Simulation summary

compound & case & method & remark & result \\
\hline
amorphous SiO2 with 4.1×10¹⁴ OH/cm² & reaction O-H* + Hf(MeCp)2Me(OMe) → O-Hf(MeCp)2Me* + MeOH (Hf(MeCp)2Me(OMe) = methoxo(methyl)bis(methylcyclopentadienyl)hafnium) at a full inhibitor layer of butylphosphonic acid (bound by BuPO3H2 + OH* → PC4H10O3* + H2O; 3.4 per nm²), less one molecule per cell,, 1.45 nm² supercell, gas pressure 10 Pa & transition-state theory on HSE06-D3(BJ)//r²SCAN+rVV10 & not checked against measurements; a spectator ligand has slipped on or left its metal; from a constrained structure, not a true saddle; one patch of a glass that a learned potential made; the separated products may be too high; the slab has a lower form; with estimated vibrations & log10 of the site-normalised net rate (s⁻¹) at 150 °C, parallel reactions not considered -12.5; log10 of the site-normalised net rate (s⁻¹) at 250 °C, parallel reactions not considered -11.0; log10 of the site-normalised net rate (s⁻¹) at 350 °C, parallel reactions not considered -10.0 \\
amorphous InGaZnO4 & In atom (neighbours O at 2.04, 2.07, 2.08, 2.19 and 2.27 Å; nearest metal Ga at 2.92 Å; 2.31 Å from the defect) at an O vacancy (charge +2; the missing O was bonded to 2 In and 1 Ga; nearest metals In at 2.3 Å, Ga at 2.9 Å, In at 3.0 Å, Ga at 3.7 Å and Ga at 3.8 Å) & LAK ΔSCF on r²SCAN geometries & not checked against measurements; a learned potential made the glass; without the cell's charged background, about 0.2 eV higher per unit of positive charge & In 3d core-level binding energy shift relative to the In average in the defect-free film 0.08 eV \\
polar orthorhombic ZrO2 & substitutional tungsten on the zirconium site (W_Zr) & HSE06 hybrid DFT & - & shortest W–O bond length, q = -1 2.07 angstrom; W dopant offset from the lattice site at q = -1 0.32 angstrom; shortest W–O bond length, q = -3 2.01 angstrom; W dopant offset from the lattice site at q = -3 0.73 angstrom; shortest W–O bond length, q = -4 2.03 angstrom; W dopant offset from the lattice site at q = -4 0.88 angstrom \\
c-[C(CHCH)CHCHCHCH]* + O* → c-[C(CHC)CHCHCHCH]* + OH* on Ru(0001) & - & RPBE//rev-vdW-DF2 & not checked against measurements & reaction energy at infinite separation of the adsorbed species 0.46 eV \\
beta-SiC & substitutional iron on the silicon site (Fe_Si), -1 charge state with 5 unpaired e⁻ & r2SCAN meta-GGA & - & Fe-C bond length (4 nearest C atoms) 2.00 angstrom; longitudinal force constant Φ_L(Fe–C) for the 4 C atoms nearest to Fe 8.4 eV/Å² \\
GaEt3 adsorbed on bare Cu(111) & intact molecule, surface coverage 1.14 nm^-2 & r²SCAN+rVV10 & - & net QTAIM charge of the adsorbate -0.20 e; ΔΦ_ads -0.55 eV \\
gaseous Ru(N2) & name: (dinitrogen)ruthenium & ωB97M-V//ωB97X-D3(BJ) & - & Ru 4d character of the orbital vacated on vertical ionization 99 %; RMS radius of the orbital vacated by vertical ionization 1.1 angstrom \\
adsorbate-free W(110) against non-crystalline Si3N4 with 4.3 NH2 and 4.3 NH per square nanometre & initial uptake of tetrakis(ethylmethylamido)hafnium with no inhibitor, precursor pressure of 10 Pa & transition-state theory on optB88-vdW//r²SCAN+rVV10 (no better than guessing on published processes) & r2SCAN+rVV10 missed its lab check on sticking probabilities; first steps on ideal surfaces, not a film's selectivity; one patch of a glass that a learned potential made; the slab has a lower form; this approach missed its lab check on selectivity; uptake on W(110) may be too high & log10 of the uptake rate ratio of W(110) to Si3N4 at 150 °C 0.0; log10 of the uptake rate ratio of W(110) to Si3N4 at 250 °C 0.3; log10 of the uptake rate ratio of W(110) to Si3N4 at 350 °C 1.3 \\
gaseous Hf(OH)3 & name: trihydroxohafnium & B2GP-PLYP-D3(BJ)//ωB97X-D3(BJ) & not checked against measurements & vertical ionization energy 6.62 eV; adiabatic ionisation potential (AIP) 6.42 eV; vertical electron affinity 0.33 eV; electron affinity (adiabatic) 0.46 eV; anion vertical detachment energy 1.12 eV \\
In-Ga-Zn oxide (amorphous, 1:3:6 metal atomic ratio) & Zn atom (bonded to 4 O; 3.28 Å from the defect) at interstitial H (charge -1; as H on metal; nearest metals Ga at 1.6 Å, Ga at 2.3 Å, Zn at 2.6 Å, Zn at 3.1 Å and Zn at 3.3 Å) & r2SCAN meta-GGA & not checked against measurements; a learned potential made the glass; usually not the lowest form at this charge; without the cell's charged background, about 0.2 eV higher per unit of positive charge; with the core hole its sign may differ & initial-state ΔBE(Zn 1s) vs. the Zn mean in the defect-free film -0.37 eV; initial-state contribution to the Zn 1s binding energy shift, referenced to the same atom with no defect present -0.37 eV \\
the reaction Si2H6* → 2 SiH3* on Mo(110) precovered with 10.7 Si per nm² & 1.12 nm² cell & harmonic transition-state theory on optB88-vdW//rev-vdW-DF2 & the same calculation in rev-vdW-DF2 missed its lab check on clean surfaces' barriers & log10 of the forward rate coefficient in s⁻¹ at 200 °C 3.5; log10 of the forward rate coefficient in s⁻¹ at 300 °C 5.0; log10 of the forward rate coefficient in s⁻¹ at 400 °C 5.9; base-10 logarithm of the per-site reverse rate constant in s⁻¹ at 300 °C and unit coverages -5.0; reactive sticking coefficient at 300 °C (log10) -6.4 \\
amorphous HfO2 with 6.7×10¹⁴ OH/cm² & reaction MoCl5 → MoCl4* + Cl* at a full inhibitor layer of butylphosphonic acid (bound by BuPO3H2 + OH* → PC4H10O3* + H2O; 3.3 per nm²), surface cell area 1.19 nm² & r²SCAN+rVV10 & an unconfirmed saddle; one patch of a glass that a learned potential made & Mo–O distance of the forming or breaking bond in the activated complex 2.00 angstrom; Cl–Hf distance of the forming or breaking bond in the activated complex 3.16 angstrom; Mo–Cl distance of the forming or breaking bond in the activated complex 2.55 angstrom \\
N at the Σ3 symmetric tilt boundary with (112) boundary plane and [1-10] tilt axis in fcc Ir & solute concentration at the boundary of 1 atom/0.72 nm² & r2SCAN meta-GGA & not checked against measurements & E_seg^FS (interstitial site in bulk Ir → most stable site on either fracture surface, negative = bound) -3.47 eV \\
(100) silicon with a 2×1 dimer reconstruction and every dimer atom singly H-terminated & etch step H2O2(g) → OH (on the site's neighbour Si) + OH (on the site's own Si), with the surface's Si-Si parted (the first reaction of H2O2 near the Si-O back bond of (*O)2(*SiH)SiH; O inserted in two of its back bonds), cell area 1.18 nm² & r²SCAN+rVV10 & - & zero-point energy correction to the barrier relative to the adsorbed reactant -0.05 eV; vibrational zero-point correction to the saddle-point energy relative to the infinitely separated reactants 0.00 eV; ZPE correction to E_ads (before reaction) 0.05 eV; ZPE correction to the reaction energy (separated reactants → product) 0.07 eV \\
amorphous GaZnO_x (Ga/Zn = 1/2) & Zn atom (bonded to 4 O at 1.88 to 2.24 Å), non-defective cell, melt-quench realization 1 & r2SCAN meta-GGA & such values missed their lab check; a learned potential made the glass & ⁶⁷Zn C_Q 31.4 MHz; quadrupolar asymmetry parameter η_Q 0.41 \\
freestanding Hf0.5Zr0.5O2 membrane with (100) faces and 8 cation layers, derived from the tetragonal P42/nmc polymorph & indices based on a 3.6 × 3.6 × 5.2 Å unit cell, alternating Hf/Zr layers, 1 NH substituted for O per 37 Å² on each side & r²SCAN+rVV10 & not checked against measurements & bulk energy of the parent phase with respect to monoclinic P21/c bulk 94.5 meV per cation \\
a-Si3N4 with an areal density of 4.3 per nm² for NH2 and 4.3 per nm² for NH & reaction C6H4N3* + H* → benzotriazole at a full inhibitor layer of benzotriazole (bound by benzotriazole + NH2* → C6H4N3* + NH3; 3.4 per nm²), surface cell area 1.16 nm² & transition-state theory on ωB97M-V//r²SCAN+rVV10 & r2SCAN+rVV10 missed its lab check on layers' densities and losses; its edge-sharing tetrahedra may be unusually reactive; one patch of a glass that a learned potential made; the slab has a lower form & k_B T² d ln k_des/dT for the gaseous product at 250 °C 0.42 eV; log10[k_des(product) (s⁻¹)] at 250 °C 12.0 \\
perovskite-structured SrTiO3 & pseudomorphic (001) layer, equibiaxial strain -3%, crystal symmetry I4cm, pseudocubic axis convention a ≤ b & r²SCAN+rVV10 & this method missed its lab check; the cell is polar, so this may be a frozen ferroelectric's response; r2SCAN+rVV10 missed a lab check of how strain shifts anatase's soft mode; omits the quantum motion that keeps real SrTiO3 non-polar & soft-mode frequency along the a axis 184 cm⁻¹; soft-mode frequency (E ∥ b) 184 cm⁻¹; soft-mode frequency along the c axis 154 cm⁻¹; relative contribution of the soft mode to the lattice dielectric constant along a 0.30; relative contribution of the soft mode to the lattice dielectric constant along b 0.30; proportion of the ionic dielectric response along c arising from the soft phonon 0.33 \\
an interstitial O2 molecule in amorphous In-Ga-Zn oxide (In:Ga:Zn = 1:3:2) & at a site beside a void where it rests at charge 0 as a triplet O2 molecule, with O bonded to no metal, and O bonded to no metal, Fermi level at the conduction band minimum, against O2 gas & HISS & a learned potential made the glass; not checked against measurements, and a related check on crystals missed; without dispersion; one site in one model & formation energy in charge state 0 1.13 eV; formation energy in charge state -1 -0.38 eV; formation energy in charge state -2 -1.79 eV \\
gaseous GeEtCl2 & name: dichloro(ethyl)germanium & ωB97M-V//ωB97X-D3(BJ) & - & Ge 4p character of the orbital vacated on vertical ionization 39 %; Cl 3p character of the orbital vacated on vertical ionization 24 %; Ge 4s character of the orbital vacated on vertical ionization 16 %; C 2p character of the orbital vacated on vertical ionization 14 %; RMS radius of the orbital vacated by vertical ionization 2.0 angstrom \\